{"formula": "trigonal Ca2Sc2O5", "sg": "#164", "xc": "r2SCAN+rVV10", "magnetic moment per atom [Bohr magnetons per atom]": 0.00}
{"formula": "trigonal CsY2Zr3N6", "sg": "#164", "xc": "r2SCAN+rVV10", "magnetic moment per atom [Bohr magnetons per atom]": 0.00}
{"formula": "Ti2Ir2PtZn", "sg": "C2/m", "case": "(11-2) surface", "xc": "DFT (r2SCAN)", "workfunction [eV]": 4.60}
{"formula": "tetragonal HgZn2BeTe4", "sg": "#121", "xc": "G0W0 from r2SCAN (with r2SCAN's spin-orbit coupling added)", "calculated direct bandgap E_g,dir (G0W0 with SOC) [eV]": 1.99, "calculated ΔE_g (direct minus fundamental, SOC-corrected G0W0) [eV]": 0.00}
{"formula": "RbK6Li5Ba5Zn6GeF36", "sg": "Cm", "xc": "G0W0 from r2SCAN (with r2SCAN's spin-orbit coupling added)", "calculated direct bandgap E_g,dir (G0W0 with SOC) [eV]": 7.49, "calculated ΔE_g (direct minus fundamental, SOC-corrected G0W0) [eV]": 0.05}
{"formula": "monoclinic La2Y5Hf6N15", "sg": "#8", "xc": "DFT (r2SCAN)", "ρ [g/cm³]": 8.59, "energy relative to competing phases [meV per atom]": 26}
{"formula": "monoclinic Ga6SbIO14F2", "sg": "#12", "xc": "DFT (r2SCAN)", "enthalpy of formation [eV/atom]": -1.75}
{"formula": "rhombohedral Ni4RhGaAl4", "sg": "#160", "case": "(11-20) facet", "xc": "the study of adsorption in HSE06+D4 (starting from r2SCAN's structures)", "energy change on hydrogen adsorption using the HSE06 hybrid functional with Grimme's D4 dispersion [eV]": -0.50}
{"formula": "orthorhombic CsNb2O5", "sg": "#62", "xc": "DFT (r2SCAN)", "magnetic moment per atom [Bohr magnetons per atom]": 0.00}
{"formula": "rhombohedral TmYBi2", "sg": "#166", "case": "(10-14) facet, slab: large", "xc": "DFT (r2SCAN)", "energy of hydrogen adsorption with the regularized-restored SCAN (r²SCAN) functional [eV]": 0.90, "E_ads of CO (r2SCAN) [eV]": -0.77, "r²SCAN adsorption energy difference ΔE_H − ΔE_CO [eV]": 1.67}
{"formula": "LaRh2Al3", "sg": "P6/mmm", "xc": "DFT (r2SCAN)", "volume per atom [Å3/atom]": 18.1}
{"formula": "tetragonal ordered Mg0.2Zn0.8O", "sg": "#82", "xc": "hybrid DFT (HSE06)", "calculated bandgap [eV]": 2.93, "observed": "Mg0.2Zn0.8O (alloy, wurtzite, P63mc): optical gap 3.75 eV (film, 300 K, nominal composition, Mg fraction 0.1725 by EDX, Tauc plot of absorption)"}